Calculated properties

ordered Hf0.75Zr0.25O2 [Pmm2], -1% [001] uniaxial strain | DFT-LDA (remark: doubtful) | harmonic mean of the directional hole effective masses 2.337 mₑ
Pb2ZrTiO6 [Pmm2], +1% biaxial strain in the (001) plane, other dimensions held | LDA+U (remark: doubtful) | harmonic mean of the directional hole effective masses 0.566 mₑ
ZnAl2ZrN4 [Pm] | GLLB-SC (remark: doubtful) | harmonic mean of the directional hole effective masses 5.576 mₑ
Al4P3As [Amm2], +2% biaxial strain in the (001) plane, other dimensions held | DFT (PBE) | harmonic mean of the directional hole effective masses 0.295 mₑ | strain energy 9.001 meV atom⁻¹ | average in-plane stress (σxx + σyy)/2 (tensile > 0) 3.276 GPa
ordered Ge0.25Si0.75O2 [P2/m], biaxially strained by +2% in the (010) plane | DFT (PBEsol) | harmonic mean of the directional hole effective masses 1.326 mₑ | strain energy 8.965 meV atom⁻¹ | average in-plane stress (σxx + σyy)/2 (tensile > 0) 8.284 GPa
ordered MnS0.5Se0.5 [C222] | RPBE (remark: doubtful) | harmonic mean of the directional hole effective masses 1.791 mₑ
CdZn3SSe3 [R3m], +2% [1-100] uniaxial strain | r2SCAN meta-GGA | harmonic mean of the directional hole effective masses 0.324 mₑ | strain energy 1.964 meV atom⁻¹ | uniaxial tensile stress (negative in compression) 1.428 GPa
CrCl2 [Pnn2], biaxially strained by -0.8% in the (001) plane | DFT (PBEsol) | harmonic mean of the directional hole effective masses 5.496 mₑ | largest atomic spin magnetic moment 3.240 μB | strain energy 0.248 meV atom⁻¹ | average in-plane stress (σxx + σyy)/2 (tensile > 0) -0.257 GPa [experimental value: unstrained CrCl2 (Pnnm): ordered moment 3.68 μB (for Cr, 4.2 K)]
BCT-ZnO, biaxially strained by +1% in the (001) plane | vdW-DF-cx | harmonic mean of the directional hole effective masses 0.444 mₑ | strain energy 0.988 meV atom⁻¹ | average in-plane stress (σxx + σyy)/2 (tensile > 0) 1.260 GPa [experimental value: unstrained ZnO (wurtzite, P63mc): hole mass 0.59 m_e]
8H-SiC, biaxially strained by +1.5% in the (10-10) plane | GFN1-xTB (tight binding) | harmonic mean of the directional hole effective masses 0.936 mₑ | strain energy 7.014 meV atom⁻¹ | average in-plane stress (σxx + σyy)/2 (tensile > 0) 6.512 GPa [experimental value: unstrained SiC (alpha, wurtzite, P63mc): hole mass 1 m_e (300 K)]
ordered In0.5Ga0.5S [P-6m2] | r²SCAN+D3(BJ) | harmonic mean of the directional hole effective masses 0.412 mₑ
GeSb2Se2Te2, atomically thin sheet | TPSS | harmonic mean of the directional hole effective masses 0.404 mₑ